DFT results

Formula	Symmetry	Method	Shear modulus G [GPa]	E [GPa]
monoclinic NiAsS₃	No. 12	r2SCAN+rVV10	24	61
monoclinic Ag₂InAlTe₂Se₂	No. 5	r2SCAN+rVV10	14	39
Pt2Si	P-62m	DFT-r2SCAN	30	87
hexagonal Sc₂Co₃Ru	No. 194	DFT-r2SCAN	28	78
orthorhombic Tm₂GaTe	No. 63	DFT-r2SCAN	45	111
hexagonal Y₃Mg	No. 194	DFT-r2SCAN	24	59
orthorhombic KBaFeO₃	No. 64	r2SCAN+U	23	62
tetragonal Sm₂ErSi₂	No. 127	DFT-r2SCAN	54	132